Compound, Symmetry, Case, Method, Calculated electronic band gap [eV]
BaCaBeSb2, "Cmc21, No. 36", pressurized to 1.5 GPa, r²SCAN+SOC, 0.20